With LDA, we obtain for Pb2ZrTiO6 [R3m] a total energy with respect to the Amm2 structure of -7.91 meV atom⁻¹.
With PET-OMat-S (machine-learned potential), we obtain for SiSn [P63mc] a total energy with respect to the Amm2 structure of -196.4 meV atom⁻¹.
With PBEsol, we obtain for tetragonal perovskite barium titanium oxide a total energy with respect to the Amm2 structure of 0.70 meV atom⁻¹.
Calculations on O6 Sn1 Sr2 Zr1 [P4mm] with rev-vdW-DF2 (remark: doubtful: it includes the strain energy of another functional's geometry) yield a total energy with respect to the Amm2 structure of -0.58 meV atom⁻¹.
Calculations on Sr2ZrHfO6 [I4/m] with r2SCAN (remark: doubtful: it includes the strain energy of another functional's geometry) yield a total energy with respect to the Amm2 structure of -33.82 meV atom⁻¹.
With PBE, we obtain for Ba1 Ca1 O6 Zr2 [Cmmm] a total energy with respect to the Amm2 structure of 4.87 meV atom⁻¹.
Calculations on Ba1 O6 Sr1 Zr2 [Amm2] (started as Cm) with SevenNet-l3i5 (machine-learned potential) yield a total energy with respect to the Amm2 structure of 0.00 meV atom⁻¹.
With PW91, we obtain for tetragonal perovskite RbTaO3 [P4mm] (remark: doubtful: it includes the strain energy of another functional's geometry) a total energy with respect to the Amm2 structure of -0.31 meV atom⁻¹.
With PBE, we obtain for SrZrO3 [P4mm] a total energy with respect to the Amm2 structure of -0.60 meV atom⁻¹.
Calculations on lead zirconium oxide [Pnma] with PBE yield a total energy with respect to the Amm2 structure of 1.79 meV atom⁻¹.
Calculations on O6 Pb1 Sr1 Zr2 [Cm] with PBE yield a total energy with respect to the Amm2 structure of -2.62 meV atom⁻¹.
With rev-vdW-DF2, we obtain for Pb2 S1 Se1 [P4/mmm] a total energy with respect to the Amm2 structure of -38.48 meV atom⁻¹.